When rhombohedral yttrium oxychloride is calculated with HSEsol, the net magnetization is 0.00 μ_B/atom.
We ran r2SCAN on Al2V4O9 (space group P-3c1) (remark: the magnetic order is undecided) and found that its largest atomic magnetic moment is 1.49 μ_B and its volume magnetization μ_0M is 0.00 T.